substitutional Zn impurity at a lattice site 3.6 Å beneath the (100) surface of Cu; RPBE on rescaled rev-vdW-DF2 geometries (remark: the same calculation in rev-vdW-DF2 missed its lab check on pure metals); reaction energy ΔE for host + Zn(s) → Zn-substituted host + Cu(s) -0.23 eV; impurity segregation energy, E(this site) − E(same site type 5.4 Å deep) 0.00 eV
one silver atom incorporated on the nickel sublattice of NiSi at 3.3 Å below the Ni/Si-terminated (010) face, indices refer to a cell with b < a < c; BEEF-vdW on rescaled rev-vdW-DF2 geometries (remark: the same calculation in rev-vdW-DF2 missed its lab check on pure metals); Ag-for-Ni substitutional energy E_subst (reference states: pure solid Ag, pure ferromagnetic solid Ni) 2.47 eV; impurity segregation energy, E(this site) − E(same site type 5.0 Å deep) -0.04 eV
substitutional Sn at the Si site 0.4 Å below the Sc-terminated ScSi(010) surface, lattice constants c < a < b; r²SCAN+rVV10 on rescaled rev-vdW-DF2 geometries (remark: the same calculation in rev-vdW-DF2 missed its lab check on pure metals); impurity formation energy E_form for Sn in place of Si, relative to the elemental solids α-Sn and Si 0.39 eV
substitutional Co impurity at a lattice site 0.3 Å beneath the (10-11) surface of Ru; BEEF-vdW on rescaled rev-vdW-DF2 geometries (remark: the same calculation in rev-vdW-DF2 missed its lab check on pure metals); substitution energy relative to bulk Ru and ferromagnetic bulk Co 0.08 eV
single Si_Ti antisite defect at 0.4 Å depth below the Si/Ti-terminated (210) surface of TiSi, setting with a > c > b; RPBE on rescaled rev-vdW-DF2 geometries (remark: the same calculation in rev-vdW-DF2 missed its lab check on pure metals); reaction energy ΔE for host + Si(s) → Si-substituted host + Ti(s) 2.07 eV; impurity segregation energy, E(this site) − E(same site type 5.1 Å deep) -1.74 eV
one hafnium atom incorporated substitutionally on the tantalum sublattice 0.6 Å beneath the epsilon-TaN(10-11) surface terminated by nitrogen; r²SCAN+rVV10 on rescaled rev-vdW-DF2 geometries (remark: the same calculation in rev-vdW-DF2 missed its lab check on pure metals); reaction energy ΔE for host + Hf(s) → Hf-substituted host + Ta(s) -1.48 eV; impurity segregation energy, E(this site) − E(same site type 3.7 Å deep) -0.12 eV
H_Mo in MoSi2(10-11) (hexagonal, Si termination, site depth 4.6 Å), H at the vacancy edge, cost of creating the vacancy included; BEEF-vdW on rescaled rev-vdW-DF2 geometries (remark: the same calculation in rev-vdW-DF2 missed its lab check on pure metals); substitutional formation energy of H on the Mo site relative to ½ H2(g) and bulk Mo 3.78 eV
H in place of one Si atom 1.5 Å below the Si-terminated IrSi(011) surface, axes b < a < c, H sits at the side of the vacancy, whose formation is included; RPBE on rescaled rev-vdW-DF2 geometries (remark: the same calculation in rev-vdW-DF2 missed its lab check on pure metals); substitutional formation energy of H on the Si site relative to ½ H2(g) and bulk Si 2.58 eV
Y on Ta's site in amorphous Ta50N32O18, mean over sites; DFT-r2SCAN (remark: not checked against measurements; a learned potential made the glass); site-substitution energy against elemental bulk Y and Ta -0.27 eV
substitutional Rh at the Mo site 0.6 Å below the Si-terminated Mo3Si(110) surface; r²SCAN+rVV10 on rescaled rev-vdW-DF2 geometries (remark: the same calculation in rev-vdW-DF2 missed its lab check on pure metals); reaction energy ΔE for host + Rh(s) → Rh-substituted host + Mo(s) -0.22 eV; impurity segregation energy, E(this site) − E(same site type 4.1 Å deep) -0.85 eV
amorphous Ta39Al14N47 with one Ta atom replaced by Sb, avg. over sites; PBEsol on r²SCAN geometries (remark: not checked against measurements; a learned potential made the glass); site-substitution energy against elemental bulk Sb and Ta 2.84 eV
substitutional Ni replacing one Si atom at a depth of 0.3 Å beneath the Si-terminated C49-TiSi2(021) surface, a<c<b cell choice; BEEF-vdW on rescaled rev-vdW-DF2 geometries (remark: the same calculation in rev-vdW-DF2 missed its lab check on pure metals; the real surface would probably be partly covered by its own adatoms); substitution energy relative to bulk Si and ferromagnetic bulk Ni 0.18 eV; impurity segregation energy, E(this site) − E(same site type 5.1 Å deep) 0.04 eV
substitutional Pt replacing one Ti atom at a depth of 4.2 Å beneath the TiN(100) surface; rev-vdW-DF2 (remark: this method missed its lab check on pure metals); reaction energy ΔE for host + Pt(s) → Pt-substituted host + Ti(s) 7.55 eV
Al-terminated NiAl(100) surface with one Al atom at 2.9 Å depth replaced by Sn; BEEF-vdW on rescaled rev-vdW-DF2 geometries (remark: the same calculation in rev-vdW-DF2 missed its lab check on pure metals; the clean slab may be magnetic); impurity formation energy E_form for Sn in place of Al, relative to the elemental solids α-Sn and Al 1.66 eV
Si-terminated TaSi2(10-12) surface with one Si atom at 4.2 Å depth replaced by Sc; RPBE on rescaled rev-vdW-DF2 geometries (remark: the same calculation in rev-vdW-DF2 missed its lab check on pure metals); reaction energy ΔE for host + Sc(s) → Sc-substituted host + Si(s) 1.41 eV
amorphous Ta4N5 with one Ta atom replaced by Sb, avg. over sites; DFT-r2SCAN (remark: not checked against measurements; a learned potential made the glass); site-substitution energy against elemental bulk Sb and Ta 3.92 eV
substitutional H impurity at a lattice site 4.6 Å beneath the (100) surface of Mo, H at the vacancy edge, cost of creating the vacancy included; BEEF-vdW on rescaled rev-vdW-DF2 geometries (remark: the same calculation in rev-vdW-DF2 missed its lab check on pure metals); substitutional formation energy of H on the Mo site relative to ½ H2(g) and bulk Mo 3.12 eV
substitutional Ir impurity at a lattice site 2.2 Å beneath the (111) surface of Rh; rev-vdW-DF2 (remark: this method missed its lab check on pure metals); reaction energy ΔE for host + Ir(s) → Ir-substituted host + Rh(s) -0.08 eV; impurity segregation energy, E(this site) − E(same site type 4.3 Å deep) 0.00 eV
amorphous Ru50Zr50 with one Zr atom replaced by Na, avg. over sites; DFT-r2SCAN (remark: not checked against measurements; a learned potential made the glass; only 1 site gave a value); site-substitution energy against elemental bulk Na and Zr 2.77 eV
Si/Ti-terminated Ti5Si3(0001) with one Ti atom 3.8 Å below the surface replaced by Sb; BEEF-vdW on rescaled rev-vdW-DF2 geometries (remark: the same calculation in rev-vdW-DF2 missed its lab check on pure metals); E_subst for Sb replacing Ti, with μ(Sb) = E(SbH3, gas) − (3/2)E(H2, gas) and μ(Ti) = E(solid Ti) per atom 1.90 eV
amorphous Ti47N33O20 with one Ti atom replaced by Bi, avg. over sites; RPBE on r²SCAN geometries (remark: not checked against measurements; a learned potential made the glass); site-substitution energy against elemental bulk Bi and Ti 6.18 eV
amorphous W4N with one W atom replaced by Zr, avg. over sites; DFT-r2SCAN (remark: not checked against measurements; a learned potential made the glass); site-substitution energy against elemental bulk Zr and W -0.19 eV